Calculated properties

r²SCAN-D4//ωB97X-D3(BJ) predicts that the gas-phase silylation Nb(CH3)3Cl2 + SiH4 → Nb(SiH3)(CH3)3Cl + HCl (remark: not checked against measurements; the saddle lies below the separated products) has an activation enthalpy at 298 K relative to the separated reactants on the singlet surface of 165.3 kJ mol⁻¹.